Calculations on a (111)-oriented hafnium oxysulfide surface (space group #198) with r2SCAN+rVV10 (remark: from the mean of two faces 0.7 eV apart) yield a depth of the conduction band minimum below the vacuum level in semilocal DFT of 3.64 eV and a semilocal IP of 6.90 eV. With r2SCAN+rVV10, we obtain for a (100)-oriented CdAg6Br8 surface (space group #225) a depth of the conduction band minimum below the vacuum level in semilocal DFT of 4.24 eV and a semilocal IP of 5.60 eV. Calculations on a (11-20)-oriented Ga4CdAs4S surface (space group #160) with r2SCAN+rVV10 yield a depth of the conduction band minimum below the vacuum level in semilocal DFT of 4.09 eV and a semilocal IP of 5.16 eV. With r2SCAN+rVV10, we obtain for a (10-11)-oriented potassium metathioborate surface (space group #167) (remark: about 1.0 eV less on a face of like energy) a depth of the conduction band minimum below the vacuum level in semilocal DFT of 2.64 eV and a semilocal IP of 5.64 eV. Calculations on a (001)-oriented BeHg3Se4 surface (space group #121) with r2SCAN+rVV10 yield a depth of the conduction band minimum below the vacuum level in semilocal DFT of 4.97 eV and a semilocal IP of 5.34 eV. Calculations on the (111) surface of BiScO3 (space group C2/c) with r2SCAN+rVV10 yield a depth of the conduction band minimum below the vacuum level in semilocal DFT of 2.43 eV and a semilocal IP of 5.57 eV. Experimentally, CdSe (P63mc) has an electron affinity of 4.95 eV (approximate value). Experimentally, CdSe (phase not stated) has an ionisation energy of 6.62 eV (single crystal, (110) face, 1x1 surface). With r2SCAN+rVV10, we obtain for the (110) surface of zinc-blende CdSe (space group F-43m) a depth of the conduction band minimum below the vacuum level in semilocal DFT of 4.86 eV and a semilocal IP of 5.94 eV. Calculations on a (111)-oriented MgSrBaTeO6 surface (space group #216) with r2SCAN meta-GGA (remark: from the mean of two faces 0.5 eV apart; about 2.2 eV more on a face of like energy) yield a depth of the conduction band minimum below the vacuum level in semilocal DFT of 1.05 eV and a semilocal IP of 4.35 eV. Calculations on a (102)-oriented ZnBaPF surface (space group #129) with r2SCAN+rVV10 yield a depth of the conduction band minimum below the vacuum level in semilocal DFT of 2.93 eV and a semilocal IP of 3.64 eV. With r2SCAN+rVV10, we obtain for a (100)-oriented calcium selenite surface (space group #14) a depth of the conduction band minimum below the vacuum level in semilocal DFT of 1.52 eV and a semilocal IP of 6.29 eV. With r2SCAN+rVV10, we obtain for a (001)-oriented SnAu2SrSe4 surface (space group #23) (remark: the crystal distorts in a learned potential) a depth of the conduction band minimum below the vacuum level in semilocal DFT of 4.67 eV and a semilocal IP of 5.48 eV. With r2SCAN+rVV10, we obtain for a (100)-oriented Hf2HoNaO6 surface (space group #44) (remark: a learned potential puts a cut that couldn't be used 0.17 J/m² lower; the crystal distorts in a learned potential; 4f levels left out) a depth of the conduction band minimum below the vacuum level in semilocal DFT of 1.89 eV and a semilocal IP of 6.85 eV. Calculations on a (010)-oriented InBa2SbSe5 surface (space group #36) with r2SCAN+rVV10 (remark: about 0.6 eV less on a face of like energy) yield a depth of the conduction band minimum below the vacuum level in semilocal DFT of 4.48 eV and a semilocal IP of 5.60 eV. Calculations on a (0001)-oriented HgP2 surface (space group #194) with r2SCAN+rVV10 yield a depth of the conduction band minimum below the vacuum level in semilocal DFT of 4.53 eV and a semilocal IP of 4.98 eV. Calculations on a (10-1)-oriented pseudowollastonite-type strontium metasilicate surface with r2SCAN+rVV10 yield a depth of the conduction band minimum below the vacuum level in semilocal DFT of 2.01 eV and a semilocal IP of 7.26 eV. With r2SCAN meta-GGA, we obtain for a (001)-oriented LuAgRb2F6 surface (space group #87) (remark: about 1.6 eV more on a face of like energy) a depth of the conduction band minimum below the vacuum level in semilocal DFT of 1.03 eV and a semilocal IP of 4.49 eV. With r2SCAN+rVV10, we obtain for the (0001) surface of Mg2Al2S5 (space group P-3m1) a depth of the conduction band minimum below the vacuum level in semilocal DFT of 3.12 eV and a semilocal IP of 5.57 eV. Calculations on the (11-20) surface of CsSbF6 (space group R-3) with r2SCAN+rVV10 yield a depth of the conduction band minimum below the vacuum level in semilocal DFT of 3.77 eV and a semilocal IP of 10.12 eV. With r2SCAN+rVV10, we obtain for the (001) surface of Be2PbSiP4 (space group I-4) (remark: about 0.4 eV more on a face of like energy) a depth of the conduction band minimum below the vacuum level in semilocal DFT of 4.04 eV and a semilocal IP of 4.22 eV. With r2SCAN+rVV10, we obtain for a (001)-oriented Ga2Ag2TeSe3 surface (space group #5) a depth of the conduction band minimum below the vacuum level in semilocal DFT of 4.63 eV and a semilocal IP of 5.45 eV. With r2SCAN+rVV10, we obtain for a (0001)-oriented BiSb3S6 surface (space group #160) a depth of the conduction band minimum below the vacuum level in semilocal DFT of 5.26 eV and a semilocal IP of 5.88 eV. Calculations on a (101)-oriented ZrBaTe3 surface (space group #62) with r2SCAN+rVV10 yield a depth of the conduction band minimum below the vacuum level in semilocal DFT of 4.51 eV and a semilocal IP of 4.67 eV. With r2SCAN+rVV10, we obtain for a (100)-oriented lithium metagermanate surface (space group #36) a depth of the conduction band minimum below the vacuum level in semilocal DFT of 1.88 eV and a semilocal IP of 6.48 eV. With r2SCAN meta-GGA, we obtain for a (201)-oriented tetragonal gadolinium molybdate surface a depth of the conduction band minimum below the vacuum level in semilocal DFT of 4.02 eV and a semilocal IP of 8.05 eV.